Simulation summary

With r2SCAN, we obtain for BaLa5Sn3 (P6_3/mcm, No. 193) a density of states at the Fermi level of 0.70 per eV per atom.
With r2SCAN, we obtain for BaCuAuP (P4/nmm) a magnitude of e²qQ/h at the Cu site of 8.05 MHz, a highest-frequency Cu NQR line of 4.02 MHz, a Vzz(P) of -1.27 ×10²¹ V/m² and a η of the EFG at P of 0.00.
Calculations on barium peroxide (C2/c, No. 15) with r2SCAN shifted to the HSE06 gap yield a direct absorption onset at α = 1 μm⁻¹ of 5.39 eV, a computed blueshift of the absorption onset from the bandgap of 0.40 eV, a direct absorption onset at α = 10 μm⁻¹ of 5.72 eV, an α_direct at λ = 589 nm of 0.00 per μm and a maximum theoretical PV efficiency for a 0.5-micrometer-thick absorber (direct absorption only) of 0.0 %.
Calculations on RbAg2Sc3Te6 (C2/m, No. 12) with r2SCAN+rVV10 yield a number of electrons in occupied 4p states per Rb atom of 6.0, a DOS-weighted average of E − E_VBM over occupied Rb 4p states of -12.18 eV, a number of electrons in occupied 4d states per Ag atom of 9.9, a DOS-weighted average of E − E_VBM over occupied Ag 4d states of -4.62 eV, a number of electrons in occupied 3d states per Sc atom of 1.7 and a DOS-weighted average of E − E_VBM over occupied Sc 3d states of -2.56 eV.
Calculations on NiZn2In (Cmcm, No. 63) with r2SCAN yield a N_3d(EF) of Ni in states/(eV·Ni atom) of 0.32, a N_3d(EF) of Zn in states/(eV·Zn atom) of 0.007, a N_5s(EF) of In in states/(eV·In atom) of 0.048 and a N_5p(EF) of In in states/(eV·In atom) of 0.37.
Calculations on La2Pt2Zn3 (C2/m, No. 12) with r2SCAN yield a L* value of 79, an a* of 0.00, a yellowness (b*) of 5 and a colour coordinate C* (CIELAB) of 5.
Calculations on InTeBr (P2_1/c, No. 14) with r2SCAN+rVV10 yield a 46 component of the elastic stiffness tensor in Voigt notation of -4.7 GPa.
With r2SCAN, we obtain for LaMg11Zn (C2/m, No. 12) a density of states at the Fermi level of 0.36 per eV per atom.